1. isolated neutral P–K diatomic system, lowest-energy state found, with respect to the isolated atoms: scalar-relativistic PBE0 (remark: not checked against measurements) interaction energy (0.15 Å apart) 10119.8 eV, interaction energy (0.2 Å apart) 5809.9 eV, interaction energy (0.25 Å apart) 3672.0 eV, interaction energy (0.3 Å apart) 2522.2 eV, interaction energy (0.35 Å apart) 1795.0 eV, interaction energy (0.4 Å apart) 1270.9 eV
2. Ru(cyclo[C(CH2CH3)CCHCHCH])(EtCp) adsorbed on Ru(10-15): RPBE//rev-vdW-DF2 (remark: the same calculation in rev-vdW-DF2 missed its lab check) formation energy (against Ru(s), CH4(g) and H2(g)) 14.45 eV
3. gas-phase reaction BCl2(NEtMe) → BHCl2 + MeN=CHMe: transition-state theory on PBE0-D3(BJ) (remark: not checked against measurements) log10 of the high-pressure rate constant in s⁻¹ (200 °C) -13.3, log10 of the high-pressure rate constant in s⁻¹ (300 °C) -8.7, log10 of the high-pressure rate constant in s⁻¹ (400 °C) -5.4
4. pristine W(110), tetrakis(dimethylamido)hafnium adsorbed on a full inhibitor layer of 1,2,4-triazole (bound by triazole → C2H3N3*; 2.7 per nm²), less one molecule per cell,, A = 1.48 nm² per cell: transition-state theory on r2SCAN+rVV10 (remark: not checked against measurements; with estimated vibrations) Arrhenius activation energy of molecular desorption (250 °C) 2.13 eV, log10 of the prefactor of molecular desorption in s⁻¹ (250 °C) 23.7, log10 of the rate constant of molecular desorption in s⁻¹ (150 °C) -1.7, log10 of the rate constant of molecular desorption in s⁻¹ (250 °C) 3.2, log10 of the rate constant of molecular desorption in s⁻¹ (350 °C) 6.4
5. ordinary Si–Si bond with additional H in the vicinity of the interface of SiO$_2$ with (001) silicon (model 2), 1.9 Å from interface 1 on the Si side: DFT-r2SCAN (remark: one site in one model; not checked against measurements) binding energy (positive if bound) relative to interstitial H 7.0 Å into the Si (Fermi level at the VBM of Si) 0.69 eV, binding energy (positive if bound) relative to interstitial H 7.0 Å into the Si (Fermi level at mid-gap of Si) 0.69 eV, binding energy (positive if bound) relative to interstitial H 7.0 Å into the Si (Fermi level at the CBM of Si) 0.73 eV
6. aqueous ligand exchange [Mn(H$_2$O)$_6$]²⁺ + F⁻ → [MnF(H$_2$O)$_5$]⁺ + H$_2$O: LC-ωPBE-D3(BJ)/SMD//B3LYP-D4 with no outer waters (remark: the same calculation in ωB97M-V/SMD missed its lab check; the method's mean absolute error on like measurements is 8.8 log units) log10 of the binding constant at 25 °C 13.6
7. wurtzite AlN with 33.3% Lu on the cation sublattice, (0001) film, equibiaxial strain +3%, one SQS realization (Al$_{32}$Lu$_{16}$N$_{48}$), single polarization domain: DFT-PBEsol (remark: not checked against measurements) piezoelectric constant e33 3.14 C/m², piezoelectric constant e31 -0.71 C/m², piezoelectric constant e15 -0.12 C/m², piezoelectric constant e31,f of a clamped film -3.02 C/m²
8. Ga$_2$O$_3$ in the amorphous state, O atom (bonded to 3 Ga; 3.55 Å from the defect) at interstitial H (charge +1; as a hydroxyl; nearest metals Ga at 2.4 Å, Ga at 2.5 Å, Ga at 2.5 Å, Ga at 2.7 Å and Ga at 2.8 Å): LAK on r2SCAN geometries (remark: such values missed their lab check; a learned potential made the glass) quadrupole coupling C_Q of ¹⁷O 6.59 MHz
9. reaction Co(EtCp)* + H* → Co* + EtCpH* on Co(0001), EtCpH: 1-ethylcyclopentadiene: optB88-vdW//rev-vdW-DF2 (remark: this method puts whole depositions too far uphill) reaction energy (each species adsorbed separately) 0.90 eV
10. gaseous Mg(NH2)(OiPr)⁺, doublet, cation of: amido(isopropoxo)magnesium: ωB97X-D3(BJ) zero-point energy 3.322 eV
11. gas-phase reaction TaO(OiPr)3 → Ta(O)H(OiPr)2 + Me2CO: ωB97M(2)//PBE0-D3(BJ) (remark: not checked against measurements) reaction enthalpy at 298 K 202.0 kJ/mol
12. gas-phase dissociation ZnH(iPr) → Zn(iPr) + H: B2GP-PLYP-D3(BJ)//ωB97X-D3(BJ) (remark: not checked against measurements) bond dissociation energy at 0 K 3.14 eV
13. InGaZnO$_4$ (R3m) containing 3.1×10²¹ cm⁻³ of Zr_Zn defects (25% of Zn sites), crystal with separate Ga and Zn layers, neutral dopants in a periodic supercell, undoped r2SCAN lattice parameters, without SOC: LAK on r2SCAN geometries (remark: the same calculation in HSE06 missed its lab check) optical effective mass of the electrons 0.836 m_e, unscreened plasma energy 3.18 eV
14. alpha-aluminum oxide (space group #167), zinc in an interstitial position (Zn$_{\mathrm{i}}$), defect charge +2, concentration 1e20 cm⁻³, carrier-phonon scattering not included: r2SCAN + T-matrix and Boltzmann transport (remark: this method missed its lab check on dopants that give free carriers; the defect's scattering is probably a little low) mean phonon-defect scattering rate from the force-constant change alone (2 THz) 0.99 ns⁻¹, mean phonon-defect scattering rate from the force-constant change alone (3 THz) 5.3 ns⁻¹, mean phonon-defect scattering rate from the force-constant change alone (4 THz) 18 ns⁻¹, mean phonon-defect scattering rate from the force-constant change alone (6 THz) 150 ns⁻¹, mean phonon-defect scattering rate from the force-constant change alone (8 THz) 190 ns⁻¹, mean phonon-defect scattering rate from the force-constant change alone (12 THz) 190 ns⁻¹
15. Ir (iridium) (space group #225), iridium interstitial at an edge dislocation with Burgers vector b = 1/2⟨110⟩, slip vector 1/2⟨110⟩ on (111), line sense along ⟨112⟩, one defect per 9.4 Å of dislocation length: DFT-PBEsol (remark: the same calculation in r2SCAN missed its lab check in other metals; may not be converged with the cell's size) binding energy to the dislocation (positive if they attract) 8.12 eV
16. α-gallium(III) nitride, substitutional silicon on the gallium site (SiGa), q = +1: DFT-r2SCAN on-site force constant of Si (softest direction) 28.8 eV/Å², on-site force constant of Si (intermediate direction) 29.8 eV/Å², on-site force constant of Si (stiffest direction) 29.8 eV/Å²